crystal & case & method & ¹³C Fermi contact term a [MHz] & dipolar part of the ¹³C hyperfine interaction, (A∥ − A$_{iso}$)/2 [MHz] & Voronoi atomic spin population ρ [electrons] \\
\hline
4H-SiC & nearest-neighbor As$_\text{Si}$–Mg$_\text{Si}$ pair, 4H polytype, charge 0, spin 1/2, on the quasi-cubic site of Si and the quasi-cubic site of Si, about C1 symmetry, nucleus: C with 3 Si at 1.85 to 1.87 Å and 1 Mg at 2.17 Å, with the most spin & PBEsol on HSE06 geometries & 26.0 & 34.8 & 0.374 \\
diamond (C) & nearest-neighbor Al$_\text{C}$–V$_\text{C}$ pair, charge 0, spin 1/2, about Cs symmetry, nucleus: C with 4 C at 1.54 to 1.56 Å, 2.46 Å from the atom with the most spin & DD-PBE0 on HSE06 geometries & 11.9 & 2.81 & 0.019 \\